Computed values

According to DFT (r2SCAN), Ti2ScP (Cmcm) has an unscreened plasma energy of the conduction electrons of 2.35 eV, a minimum unscreened plasma energy over polarizations of 2.06 eV, a lowest plasmon excitation energy of 17.72 eV, an αs (opaque sample) of 48 %, a daylight transmittance of a 10 nm film of 32 % and a spectral width of the indefinite-permittivity range of 0.00 eV.

At the DFT (r2SCAN) level, VW2Al8 (C2/m) shows a density of states at the Fermi level with spin-orbit coupling of 0.40 per eV per atom and a cohesive energy per atom with spin-orbit coupling (SOC) of 4.63 eV/atom.

According to r²SCAN+rVV10, MgSb2Te4 (C2/m) has a shear modulus G of 19.0 GPa, a Young modulus of 48.4 GPa, a Poisson's ratio of 0.27, a mass density of 5.80 g/cc, a bulk modulus under hydrostatic loading of 35.1 GPa and a universal anisotropy index A^U of 0.76.

At the DFT (r2SCAN) level, Rh5Ti4Y (P4/mmm) shows an occupation n_4d per Y atom of 2.1, an EF-referenced center of mass of the occupied Y 4d partial DOS of -2.14 eV, an occupation n_3d per Ti atom of 2.7, an EF-referenced center of mass of the occupied Ti 3d partial DOS of -2.93 eV, an occupation n_4d per Rh atom of 8.3 and an EF-referenced center of mass of the occupied Rh 4d partial DOS of -3.41 eV.

According to hybrid DFT (HSE06), YbAsS (Pnma) has a calculated band-gap energy of 0.00 eV.

According to DFT (r2SCAN), CaP (P-6m2) has a bulk elastic modulus of 53 GPa.

According to DFT (r2SCAN), IrNiLa4 (C2/m) has a bulk elastic modulus of 24 GPa.

According to DFT (r2SCAN), Bi8Ni8SI (P4) has an occupation n_3d per Ni atom of 8.9, an EF-referenced center of mass of the occupied Ni 3d partial DOS of -1.97 eV, an occupation n_6s per Bi atom of 1.9, an EF-referenced center of mass of the occupied Bi 6s partial DOS of -11.01 eV, an occupation n_6p per Bi atom of 3.1 and an occupation n_3p per S atom of 4.5.

According to DFT (r2SCAN), InPtGe (R-3m) has a plasma frequency of 6.47 eV, a Fermi velocity vF (rms) of 10.0 ×10⁵ m/s, an electrical resistivity times electron MFP of 12.2 ×10⁻¹⁶ Ω m², a ħω_p,min of 6.38 eV, a max. plasma freq. of 6.51 eV and a ρλ product along the best axis of 11.9 ×10⁻¹⁶ Ω m².

According to r²SCAN+rVV10 shifted to the HSE06 gap, HfIn2I2Cl4 (C2/m) has a refractive index in the long-wavelength limit of 2.16, an ε∞ of 4.67, a refractive index at 589 nm of 2.28, a long-wavelength refractive-index anisotropy of 0.240, a birefringence at 589 nm of 0.310 and an Abbe number (νd) of 12.

According to DFT (r2SCAN), EuCO2Cl (C2/m) has a minimum carbon–oxygen bond distance d_min of 1.27 Å, a minimum europium–oxygen bond distance d_min of 2.51 Å and a minimum europium–chlorine bond distance d_min of 3.02 Å.

At the DFT (r2SCAN) level, BaCaIn2Sn2 (P-3m1) shows a reflection dip wavelength λ_dip of 660 nm and a reflectance at the dip of 39 %.

At the r²SCAN+rVV10 level, C8H18O12U (P-1) shows a valence-band separation Ev1 − Ev2 of 0.00 eV.

According to hybrid DFT (HSE06), GaFeCl6 (Cm) has a calculated band-gap energy of 3.37 eV.

According to r²SCAN+U shifted to the HSE06 gap, MoFeSr3O7 (I4mm) has a refractive index in the long-wavelength limit of 2.22, an ε∞ of 4.95, a refractive index at 589 nm of 2.40, a long-wavelength refractive-index anisotropy of 0.066, a birefringence at 589 nm of 0.091 and an E_onset (direct absorption, α = 1/μm) of 2.27 eV.

According to DFT (r2SCAN), Zr8Rh (I4/mmm) has a main component Vzz of the EFG tensor at Rh of 1.37 ×10²¹ V/m² and an electric field gradient asymmetry η at the rhodium nucleus of 0.00.

According to r²SCAN+rVV10, Na3Cr2PaTe6 (C2/m) has an occupation n_3d per Cr atom of 4.8, an EF-referenced center of mass of the occupied Cr 3d partial DOS of -2.29 eV, an occupation n_6d per Pa atom of 2.7, an occupation n_5f per Pa atom of 1.9, an EF-referenced center of mass of the occupied Pa 5f partial DOS of -1.21 eV and an occupation n_5s per Te atom of 1.7.

At the r²SCAN+rVV10 level, La2GeBr2 (P-3m1) shows an electron effective mass m* of 0.41 mₑ.

At the DFT (r2SCAN) level, AlPt6Pd2 (P42/mnm) shows an average Bader volume of Pd of 14.4 Å³, an average Bader volume of Pt of 16.7 Å³ and an average Bader volume of Al of 5.1 Å³.

According to DFT (r2SCAN), ZnCuTa (I4mm) has an imaginary part of the interband dielectric function at 3 eV of 15 and an imaginary part of the interband dielectric function at 5 eV of 12.

According to DFT (r2SCAN), Ni2LaSbP (P4/nmm) has a density of states at the Fermi level with spin-orbit coupling of 0.40 per eV per atom.

According to r²SCAN+U, cubic MnK2F6 has a largest sphere-integrated spin magnetic moment of 2.50 Bohr magnetons.

According to DFT (r2SCAN), L10 CoNi (P4/mmm) has a d(log moment)/d(log volume) of 0.49 and a bulk modulus under hydrostatic loading of 222 GPa.

According to DFT (r2SCAN), Fe4Ir5Ga (P4/mmm) has a d(log moment)/d(log volume) of 0.43 and a bulk modulus under hydrostatic loading of 254 GPa.